First-principles data

formula & case & functional & remark & result \\
\hline
4H-SiC(0001), with one H on each top Si atom, after adsorbing 3.1 HF per nm² & 0.98 nm² cell & r²SCAN+rVV10 & a rebuilt layer, which a real surface needn't reach; from a provisional projection; on the hexagonally stacked one of this polytype's two terraces & mean pre-modification ICOHP of the unbroken back bonds to Si for a lifted surface C atom that binds 2 added H -7.02 eV; mean ICOHP per surviving C–Si back bond on the modified surface (lifted surface C bonded to 2 of the added H atoms) -7.33 eV \\
gaseous [Ca(OtBu)2]2 & - & PBE0-D3(BJ) & - & electric dipole moment 8.70 D; orbital energy of the HOMO -5.80 eV; calculated HOMO-LUMO energy gap 4.43 eV; E_ZPE 1312.1 kJ mol⁻¹; standard-state entropy at 298 K 818 J/(mol K); ω of the strongest IR band (harmonic) 3116 cm-1 \\